{"formula": "initially bare W(110), then modified (added Cl: 7.1 per nm²)", "case": "recoil ejection of WCl2 from the surface, kick along the outward normal to the group WCl2 as a whole with ligands that it shared with its neighbours, which has 10 W-W and 4 Cl-W bonds to the surface and whose W lies 1.93 Å below the highest atom, 0.85 nm² cell at 0 K, one trajectory after a recoil of 11.87 eV", "xc": "r2SCAN molecular dynamics", "change in WCl2 height from 0 to 207.97 fs [Å]": 3.51, "change in WCl2 height from 0 to 283.88 fs [Å]": 4.01}